At the r2SCAN level, a Zn atom (neighbours O at 1.92, 1.94 and 2.07 Å; H at 1.62 Å; nearest metal Zn at 2.73 Å; 1.62 Å from the defect) at an O vacancy holding one H (charge -1; as H on metal; the missing O was bonded to 1 In, 1 Ga and 2 Zn; nearest metals In at 2.0 Å, Zn at 2.0 Å, Zn at 2.1 Å, Ga at 2.2 Å and Zn at 3.4 Å) in amorphous multicomponent oxide with In, Ga and Zn cations in a mole ratio of 1:1:2 (remark: not checked against measurements; a learned potential made the glass; metals trap two of the electrons, and in HSE06 such forms are almost never as stable as charge +1; without the cell's charged background, about 0.2 eV higher per unit of positive charge; with the core hole its sign may differ) shows a Zn 1s BE shift (initial state only) vs. mean Zn BE of the defect-free film of 0.71 eV and a ΔE_B(Zn 1s, initial state) with respect to the same site in the defect-free cell of 0.62 eV.

At the r2SCAN level, a Zn atom (bonded to 5 O; to 4 O without the defect; 3.96 Å from the defect) at an O vacancy (charge +2; the missing O was bonded to 3 In; nearest metals In at 2.3 Å, In at 2.5 Å, In at 2.8 Å, In at 3.0 Å and In at 3.1 Å) in amorphous multicomponent oxide with In, Ga and Zn cations in a mole ratio of 4:1:1 (remark: not checked against measurements; a learned potential made the glass; without the cell's charged background, about 0.2 eV higher per unit of positive charge; with the core hole its sign may differ) shows a Zn 1s BE shift (initial state only) vs. mean Zn BE of the defect-free film of 0.04 eV and a ΔE_B(Zn 1s, initial state) with respect to the same site in the defect-free cell of -0.02 eV.

At the r2SCAN level, a Zn atom (bonded to 4 O; 3.68 Å from the defect) at an O vacancy holding one H (charge -1; as H on metal; the missing O was bonded to 3 Ga; nearest metals Ga at 1.5 Å, Ga at 1.9 Å, Ga at 2.0 Å, Zn at 2.5 Å and Zn at 3.4 Å) in a-Ga-Zn-O (cation ratio Ga:Zn = 1:2) (remark: not checked against measurements; a learned potential made the glass; it may ionize in a larger cell; metals trap two of the electrons, and in HSE06 such forms are almost never as stable as charge +1; without the cell's charged background, about 0.2 eV higher per unit of positive charge; with the core hole its sign may differ) shows a Zn 1s BE shift (initial state only) vs. mean Zn BE of the defect-free film of -0.25 eV and a ΔE_B(Zn 1s, initial state) with respect to the same site in the defect-free cell of -0.06 eV.

At the r2SCAN level, a Zn atom (bonded to 5 O and 1 H; to 5 O without the defect; 1.78 Å from the defect) at interstitial H (charge -1; as H on metal; nearest metals Zn at 1.6 Å, Zn at 1.8 Å, Zn at 2.7 Å, Zn at 3.0 Å and Ga at 3.1 Å) in amorphous multicomponent oxide with In, Ga and Zn cations in a mole ratio of 1:1:4 (remark: not checked against measurements; a learned potential made the glass; usually not the lowest form at this charge; without the cell's charged background, about 0.2 eV higher per unit of positive charge; with the core hole its sign may differ) shows a Zn 1s BE shift (initial state only) vs. mean Zn BE of the defect-free film of -0.15 eV and a ΔE_B(Zn 1s, initial state) with respect to the same site in the defect-free cell of 0.17 eV.

At the r2SCAN level, a Zn atom (bonded to 4 O; 3.39 Å from the defect) at an O vacancy with one H 2.2 Å away (charge -1; as H on metal; the missing O was bonded to 1 In, 1 Ga and 2 Zn; the metals nearest to the vacant site are Ga at 1.7 Å, Zn at 1.8 Å, Zn at 2.3 Å, In at 2.4 Å and Zn at 2.9 Å) in amorphous InGaZnO4 (cooled at 3 K/ps) (remark: not checked against measurements; a learned potential made the glass; metals trap two of the electrons, and in HSE06 such forms are almost never as stable as charge +1; without the cell's charged background, about 0.2 eV higher per unit of positive charge; with the core hole its sign may differ) shows a Zn 1s BE shift (initial state only) vs. mean Zn BE of the defect-free film of 0.57 eV and a ΔE_B(Zn 1s, initial state) with respect to the same site in the defect-free cell of 0.36 eV.

According to r2SCAN, a Zn atom (bonded to 4 O; 3.54 Å from the defect) at an O vacancy (charge +2; the missing O was bonded to 2 Ga and 2 Zn; nearest metals Ga at 2.1 Å, Zn at 2.2 Å, Zn at 2.4 Å, Ga at 2.4 Å and Zn at 3.2 Å) in amorphous multicomponent oxide with In, Ga and Zn cations in a mole ratio of 2:1:3 (remark: not checked against measurements; a learned potential made the glass; without the cell's charged background, about 0.2 eV higher per unit of positive charge; with the core hole its sign may differ) has a Zn 1s BE shift (initial state only) vs. mean Zn BE of the defect-free film of -0.37 eV and a ΔE_B(Zn 1s, initial state) with respect to the same site in the defect-free cell of 0.00 eV.

According to r2SCAN, a Zn atom (bonded to 4 O; 3.26 Å from the defect) at an O vacancy holding two H (charge 0; as two H on metals; the missing O was bonded to 3 In; nearest metals In at 1.9 Å, In at 2.3 Å, In at 2.4 Å, Zn at 3.2 Å and Zn at 3.3 Å) in a-In-Zn-O (cation ratio In:Zn = 1:1) (remark: not checked against measurements; a learned potential made the glass; includes a lasting rearrangement of the glass; with the core hole its sign may differ) has a Zn 1s BE shift (initial state only) vs. mean Zn BE of the defect-free film of 0.14 eV and a ΔE_B(Zn 1s, initial state) with respect to the same site in the defect-free cell of 0.05 eV.

At the r2SCAN level, a Zn atom (bonded to 4 O; 2.50 Å from the defect) at interstitial H (charge +1; as a hydroxyl; nearest metals Zn at 2.5 Å, Zn at 2.5 Å, Ga at 2.5 Å, In at 2.7 Å and In at 3.2 Å) in amorphous In-Ga-Zn oxide (In:Ga:Zn = 2:1:2) (remark: not checked against measurements; a learned potential made the glass; without the cell's charged background, about 0.2 eV higher per unit of positive charge; with the core hole its sign may differ) shows a Zn 1s BE shift (initial state only) vs. mean Zn BE of the defect-free film of 0.13 eV and a ΔE_B(Zn 1s, initial state) with respect to the same site in the defect-free cell of 0.38 eV.

At the r2SCAN level, a Zn atom (bonded to 5 O; 3.91 Å from the defect) at two interstitial H from a split H2 (charge 0; as one H on metal and a hydroxyl; the metals nearest to either H are Zn at 1.7 Å, Zn at 2.0 Å, In at 2.5 Å, In at 2.6 Å and In at 2.6 Å) in amorphous In-Ga-Zn oxide (In:Ga:Zn = 5:1:3) (remark: not checked against measurements; a learned potential made the glass; with the core hole its sign may differ) shows a Zn 1s BE shift (initial state only) vs. mean Zn BE of the defect-free film of 0.00 eV and a ΔE_B(Zn 1s, initial state) with respect to the same site in the defect-free cell of -0.01 eV.

At the r2SCAN level, a Zn atom (bonded to 4 O; 2.42 Å from the defect) at an O vacancy holding one H (charge +1; as H on metal; the missing O was bonded to 2 Ga and 1 Zn; nearest metals Ga at 1.8 Å, Ga at 2.2 Å, Zn at 2.4 Å, Ga at 2.9 Å and Ga at 3.1 Å) in amorphous Ga-Zn oxide (Ga:Zn = 5:1) (remark: not checked against measurements; a learned potential made the glass; without the cell's charged background, about 0.2 eV higher per unit of positive charge; with the core hole its sign may differ) shows a Zn 1s BE shift (initial state only) vs. mean Zn BE of the defect-free film of 0.04 eV and a ΔE_B(Zn 1s, initial state) with respect to the same site in the defect-free cell of 0.43 eV.

At the r2SCAN level, a Zn atom (bonded to 5 O; 2.51 Å from the defect) at interstitial H (charge +1; as a hydroxyl; nearest metals Zn at 2.2 Å, Zn at 2.3 Å, Zn at 2.5 Å, Zn at 2.8 Å and Zn at 2.9 Å) in amorphous In-Zn oxide (In:Zn = 1:5) (remark: not checked against measurements; a learned potential made the glass; without the cell's charged background, about 0.2 eV higher per unit of positive charge; with the core hole its sign may differ) shows a Zn 1s BE shift (initial state only) vs. mean Zn BE of the defect-free film of -0.33 eV and a ΔE_B(Zn 1s, initial state) with respect to the same site in the defect-free cell of 0.00 eV.

At the r2SCAN level, a Zn atom (bonded to 4 O; to 5 O without the defect; 3.31 Å from the defect) at interstitial H (charge -1; as a hydroxyl; nearest metals Zn at 2.5 Å, Zn at 2.7 Å, In at 2.7 Å, In at 3.0 Å and In at 3.0 Å) in amorphous In-Zn oxide (In:Zn = 2:1) (remark: not checked against measurements; a learned potential made the glass; the structure isn't a minimum in HSE06; it may ionize in a larger cell; metals trap two of the electrons, and in HSE06 such forms are almost never as stable as charge +1; includes a lasting rearrangement of the glass; without the cell's charged background, about 0.2 eV higher per unit of positive charge; with the core hole its sign may differ) shows a Zn 1s BE shift (initial state only) vs. mean Zn BE of the defect-free film of -0.06 eV and a ΔE_B(Zn 1s, initial state) with respect to the same site in the defect-free cell of 0.04 eV.